| Compound | Space group | Method | Result |
|---|---|---|---|
| AuCu2Sc | Pmmn | DFT-r2SCAN | NN Cu–Au separation 2.64 angstrom; NN Sc–Cu separation 2.76 angstrom |
| GeMg2S4 | I-42m | DFT-r2SCAN | avg. Bader vol. (Mg) 6.5 Å³; avg. Bader vol. (Ge) 12.7 Å³; avg. Bader vol. (S) 35.7 Å³ |